Calculated properties

Q: What does r²SCAN+rVV10//rev-vdW-DF2 give for the reaction AlCl3* → AlCl2* + Cl* on Al/Cu-terminated η2-CuAl(001) (axes b < c < a) (remark: this method puts whole depositions too far uphill)?
A: The Δ_rE for separately adsorbed species is 0.25 eV.

Task: estimate the r²SCAN+rVV10//rev-vdW-DF2 result for the reaction Ti(CH3)(NH3)Cp2* → Ti(NH3)Cp2* + CH3* on N/Ti-terminated TiN(100) (remark: this method puts whole depositions too far uphill).
Answer: Δ_rE for separately adsorbed species -0.17 eV

Task: estimate the r²SCAN+rVV10//rev-vdW-DF2 result for the reaction Ni(tmeda)Cl* + Al(C2H5)3Cl* → Ni(tmeda)(C2H5)Cl* + Al(C2H5)2Cl* on Al-terminated NiAl(100) (tmeda: tetramethylethylenediamine) (remark: this method puts whole depositions too far uphill; a bond is so stretched that an adsorbate may be little more than its pieces; a pose with a barely broken bond is lower).
Answer: Δ_rE for separately adsorbed species 1.78 eV

Q: What does optB88-vdW//rev-vdW-DF2 give for the dissociation of adsorbed CH3CH2OH into adsorbed CH3CHOH and H on I-precovered Mo(110) (5.3 I atoms per nm²) (1.12 nm² cell) (remark: not checked against measurements; the layer rearranges into a higher form than its reference, and a lower one may exist)?
A: The Δ_rE for separately adsorbed species is 0.46 eV.